Computed values

crystal  symmetry  theory  result  experiment
potassium metaniobate (KNbO3)  P4mm  DFT (r2SCAN)  calculated Eg^dir 2.90 eV  -
Ba2(PO4)I  P2_1/c  hybrid DFT (HSE06)  calculated Eg^dir 5.52 eV  -
SrO  P63/mmc  hybrid DFT (HSE06)  calculated Eg^dir 4.53 eV; calculated fundamental gap including spin–orbit effects 4.53 eV  SrO (Fm-3m): band gap = 5.8 eV; SrO (phase not stated): smallest direct gap = 5.79 eV (2 K, at X)
Ni2Np7O16  I4_1/amd  r2SCAN+U  calculated Eg^dir 0.67 eV  -
Ba2FeWO8  I-4  hybrid DFT (HSE06)  calculated Eg^dir 3.54 eV  -
α-stannous telluride  -  hybrid DFT (HSE06)  calculated Eg^dir 0.34 eV; calculated fundamental gap including spin–orbit effects 0.18 eV  SnTe (NaCl type, Fm-3m): band gap = 0.18 eV (300 K)
Be7O6S  R3  hybrid DFT (HSE06)  calculated Eg^dir 6.64 eV  -
RbAlTaO3F3  Ima2  hybrid DFT (HSE06)  calculated Eg^dir 6.54 eV  -